Computed values

* NbTaO5 (P2/m, No. 10): PBEsol lattice constant a 6.194 angstrom, b-axis lattice constant 3.783 angstrom, c lattice constant 7.330 angstrom
* cubic SrTiO3 (Pm-3m), Bi substituting for Ti, 25% Bi: PBE lattice constant a 4.049 angstrom, average nearest-neighbor distance at the 6-coordinate dopant site 2.147 angstrom, volumetric strain based on volume per atom 8.725 %
* barium monosilicide (BaSi), (100) slab, with a thickness of about 7 Å: PBEsol lattice constant a 4.082 angstrom, b-axis lattice constant 11.89 angstrom, average nearest-neighbour interatomic distance 2.872 angstrom, z_max − z_min of the atomic positions 4.784 angstrom
* AgCuNiSn (F-43m): PBEsol lattice constant a 6.162 angstrom, ρ_calc 9.901 g/cm^3, average nearest-neighbour interatomic distance 2.668 angstrom, shortest interatomic contact 2.668 angstrom
* Si3Ge3N8 (Pm, No. 6), Bi dopant on a Ge site (site 1 of 3), 1 out of 6: PBEsol lattice constant a 7.995 angstrom, b-axis lattice constant 3.040 angstrom, c lattice constant 7.810 angstrom, average nearest-neighbor distance at the 4-coordinate dopant site 2.132 angstrom, volumetric strain based on volume per atom 3.267 %
* GeSiO4 (P21/c, No. 14), In dopant on a Si site, In doping level: 25%: PBEsol lattice constant a 5.255 angstrom, b-axis lattice constant 4.395 angstrom, c lattice constant 5.269 angstrom, average nearest-neighbor distance at the 6-coordinate dopant site 2.060 angstrom, volumetric strain based on volume per atom 7.551 %
* GaTa3Be (C2/m, No. 12), Al dopant on a Ga site, 1 out of 6: PBEsol lattice constant a 9.464 angstrom, b-axis lattice constant 9.463 angstrom, c lattice constant 3.360 angstrom, average nearest-neighbor distance at the 9-coordinate dopant site 2.660 angstrom, volumetric strain based on volume per atom 0.181 %
* PbAgLaSb (P4/nmm, No. 129), Cd dopant on an Ag site, 1 out of 8: PBE lattice constant a 4.664 angstrom, c lattice constant 10.18 angstrom, average nearest-neighbor distance at the 12-coordinate dopant site 3.270 angstrom, volumetric strain based on volume per atom 0.427 %
* BiSbSeTe2 (Pm): PBE lattice constant a 7.452 angstrom, b-axis lattice constant 4.305 angstrom, c lattice constant 10.79 angstrom, ρ_calc 6.526 g/cm^3, average nearest-neighbour interatomic distance 2.954 angstrom, lattice parameter β (conventional cell) 102.3 deg
* β-bismuth monoiodide (C2/m, No. 12), Te dopant on an I site (site 2 of 2), 1 out of 12: r2SCAN+D3(BJ) lattice constant a 14.79 angstrom, b-axis lattice constant 4.381 angstrom, c lattice constant 10.56 angstrom, average nearest-neighbor distance at the 2-coordinate dopant site 2.964 angstrom, volumetric strain based on volume per atom -1.948 %
* In3P2Sb (I-4m2, No. 119): PBEsol lattice constant a 4.311 angstrom, c lattice constant 18.25 angstrom
* Nb (Im-3m): PBEsol lattice constant a 3.268 angstrom [lab value: a = 3.3 Å (293 K, X-ray diffraction)]